DFT (r2SCAN) predicts that a neutral Vac<sub>C</sub> center in Mo<sub>5</sub>Ge<sub>3</sub>C (space group P6<sub>3</sub>/mcm, No. 193) (supercell of 36 atoms) has an average outward relaxation of the first-neighbor shell around the defect of 0.013 Å and a largest atomic shift in the host crystal of 0.098 Å.
HSE12s predicts that the (110) surface of Rh2ZnGe (space group Fm-3m) (4.2 Å film) has an average DOS within approximately ±0.2 eV of the Fermi level of 0.426 states/eV per atom.